polar orthorhombic ZrO2 (space group Pca2_1) with 6.25% of the cations replaced by La and 3.12% by W (unstressed, disorder represented by a single Zr29La2WO64 quasirandom cell) was studied in r²SCAN+rVV10, where its mean bond length of La equals 2.377 Å. amorphous solid Ru45Ta30N25 (prepared by the melt-quenching technique) was studied in r²SCAN on PBEsol geometries (remark: a learned potential made the glass), where its rough share of the projected density of states at the Fermi level (on Ru) equals 73 %, its rough share of the projected density of states at the Fermi level (on Ta) equals 23 % and its rough share of the projected density of states at the Fermi level (on N) equals 4 %. the gas-phase reaction [Mg(OMe)2]2 → 2 Mg(OMe)2 was studied in a collision-limit estimate on CCSD(T)//PBE0-D3(BJ) (remark: not checked against measurements), where its log10 of an upper bound on the high-pressure rate constant in s⁻¹ (200 °C) equals -13.9, its log10 of an upper bound on the high-pressure rate constant in s⁻¹ (300 °C) equals -8.5 and its log10 of an upper bound on the high-pressure rate constant in s⁻¹ (400 °C) equals -4.7. Within HSE06, the Fe_{Si} defect in 3C-silicon carbide (3C polytype, charge 0, spin 2, about C3v symmetry, nucleus: Si with 4 C at 1.88 to 1.90 Å, 3.09 Å from the atom with the most spin, mean of 3 alike) (remark: may be spin-contaminated; the isotropic part lacks core polarization) is found to have an isotropic ²⁹Si hyperfine coupling a of -8.88 MHz and an axial ²⁹Si hyperfine coupling b (A∥ = a + 2b) of -0.71 MHz. Within HISS, the Zn_{Ga}–Mg_{Ga} center in GaN (gallium nitride) (spin state with total moment 2 μB for defect charge 0 and 1 μB for defect charge -1) (remark: this method missed its lab check) is found to have a transition level above valence band (0/-1) of 0.39 eV and a transition level below conduction band (0/-1) of 3.67 eV. Within HSE06 on r²SCAN geometries, GaAs:Pb (F-43m, [Pb] = 1.4×10²¹ cm⁻³, 6.25% of the Ga sublattice) (periodic neutral impurities, r2SCAN lattice of the undoped host, spin-orbit coupling neglected) (remark: not checked against measurements) is found to have a theoretical band gap of the undoped host of 1.300 eV. Within HSE06 (relaxed in HSE06), Cl on O's site in amorphous In-Zn oxide (In:Zn = 1:5) (at an O site originally bonded to Zn at 1.94 Å, Zn at 1.94 Å, Zn at 2.03 Å, Zn at 2.14 Å) (remark: a learned potential made the glass; not checked against measurements; one site in one model; includes a lasting rearrangement of the glass) is found to have a reaction energy of filling the O vacancy (negative if favourable) (from ½Cl2, charge 0 when empty and +1 when filled, Fermi level at the conduction band minimum) of -2.60 eV and a reaction energy of filling the O vacancy (negative if favourable) (from ½Cl2, charge +2 when empty and +1 when filled, Fermi level at the conduction band minimum) of -1.92 eV. An O atom (bonded to 1 In, 1 Ga and 2 Zn; 3.06 Å from the defect) at interstitial H (charge -1; as H on metal; nearest metals Zn at 1.7 Å, Ga at 2.0 Å, Zn at 2.0 Å, Ga at 3.1 Å and Zn at 3.2 Å) in non-crystalline In–Ga–Zn oxide with [In]:[Ga]:[Zn] = 2:1:2 was studied in LAK on r²SCAN geometries (remark: such values missed their lab check; a learned potential made the glass; usually not the lowest form at this charge), where its quadrupole coupling C_Q of ¹⁷O equals 2.34 MHz. Within r²SCAN+rVV10 with HSE06 band edges, a vanadium-on-Al substitution in cubic ordered AlSb0.75As0.25 in P-43m (ordered alloy) (remark: such peaks were too low in GaN; this method missed its lab check on levels) is found to have an emission peak if radiative (hole capture at charge -1) of 0.98 eV. Within r²SCAN+rVV10, the band of the bend of CH bonded to two C and Hf (mixed with the C-C stretch of CH bonded to two C; C-C stretch of CH3 bonded to C; the 3rd highest in wavenumber of 8 such; one mode per cell) at the reacting site after the step O-H* + Hf(MeCp)2Me(OMe) → O-Hf(MeCp)2(OMe)* + CH4 on hydroxylated α-Al2O3(0001), with 15.3 bridging OH per nm² (1.4 nm² cell) (remark: not checked against measurements; the product may have lower forms) is found to have an infrared intensity (per cell, field normal to the surface) of 1.1 km/mol. Within HISS, C interstitial defect in the vicinity of the nitrided SiO2/4H-SiC{0001} polar-face interface (5.6 Å into the amorphous SiO2 from interface 2, the C face, (000-1), of 4H-SiC against nitrided SiO2, bonded to 2 O + 1 Si at charge +2, bonded to 1 O + 2 Si at charge -2) (remark: one site in one model; shallow levels aren't counted; includes a wider rearrangement of the stack; its rebonding leaves an atom further out short of a bond; involves a charge that breaks a bond of the interface's own; the defect moves or rebonds away from this site) is found to have a stable charge with the Fermi level at the VBM of 4H-SiC of 2 e and a stable charge with the Fermi level at the CBM of 4H-SiC of -2 e. Within GGA-PBEsol, the band of the O-H stretch of weakly hydrogen-bonded OH bonded to Si (the higher in wavenumber of 2 such; one mode per cell) at the reacting site before the step O-HfI3* + H2S → O-HfI2(SH)* + HI (earlier: HfI4 binds at O-H and loses I as HI) on hydroxylated (101) face of α-cristobalite SiO2 with 4.9 OH nm⁻² present as single silanols (supercell cross-section 1.6 nm²) (remark: such values missed their lab check in r2SCAN+rVV10) is found to have a harmonic wavenumber of 3620 cm-1. The reaction YI2* + F* + HI(g) → YI3* + HF(g) at a top Y atom (originally bonded to 8 F) on YF3(010) surface (1.66 nm^2 surface supercell) was studied in ωB97M-V//r²SCAN+rVV10 (remark: not checked against measurements), where its reaction energy of the ligand's uptake equals 0.17 eV. O out-diffusion at the Al/Ru-terminated RuAl(110) surface (absorbed O (up to 2.15 Å deep) to adsorbed, each in its lowest-energy site, 1.3 atoms/nm²) was studied in RPBE + harmonic transition-state theory on rescaled rev-vdW-DF2 geometries and vibrations (remark: not checked against measurements; almost no barrier, so only a formal rate), where its log10 of the rate constant in s⁻¹ (200 °C) equals 13.0, its log10 of the rate constant in s⁻¹ (300 °C) equals 13.1 and its log10 of the rate constant in s⁻¹ (400 °C) equals 13.1. Within ωB97M-V/SMD//B3LYP-D4, the aqueous oxidation of the Cd-S bond of Cd(OH)(H2O)2-SH (a cluster model of CdS) by Br2 (3 further explicit waters, etchant at 1 mol/L, multistep oxidation) (remark: this method missed its lab check; includes the metal's uptake of water; the metal may hold too few waters) is found to have a Gibbs energy of the fourth transition state relative to the separated reactants (Cd-O forms and Cd-S breaks, 25 °C) of -134.1 kJ/mol and a Gibbs energy of the product complex relative to the separated reactants (25 °C) of -159.3 kJ/mol. The Cr_{Si} defect in hexagonal Pd2Si (palladium silicide) in P-62m (most favorable crystallographically distinct site) was studied in r²SCAN, where its Bader charge of Cr equals 0.90 e, its magnetic moment of Cr equals 3.64 μB, its relaxation volume equals 5.7 Å³, its shortest Cr-Pd distance equals 2.54 Å and its shortest Cr-Si distance equals 3.08 Å.